First-principles data

r2SCAN molecular dynamics run on α-cristobalite SiO2(101) with 4.9 single silanols per nm², then modified (added HCl: 0.6 per nm²), recoil ejection of Cl from the surface, chlorine at a depth of 1.59 Å from the slab's highest atom, attached through 1 Cl–Si bond, recoiling perpendicularly outward, 0 K, 1.63 nm² cell (remark: not checked against measurements) finished: recoil ejection threshold = 6.60 eV, recoil threshold in units of the frozen-atom removal energy = 1.31
r2SCAN molecular dynamics run on pristine Si(100) in the p(2×2) buckled-dimer reconstruction after an uptake of 10.2 F atoms nm⁻², recoil ejection of SiF2 from the surface, surface-normal impulse toward the vacuum on all of SiF2, linked to the slab by 2 Si–Si bonds, its Si located 1.49 Å below the uppermost atom, 1.18 nm² cell at 0 K (remark: this method missed its lab check on differences between elements' cohesive energies; may be off, as the trajectory didn't conserve energy well; the threshold for a recoil of one of its atoms alone could be quite different) finished: recoil ejection threshold = 5.15 eV, recoil threshold in units of the frozen-atom removal energy = 1.49